Computed values

RaS2 (C2/c), (010) surface, 9.6 Å film by optB86b-vdW -> theoretical band gap 1.72 eV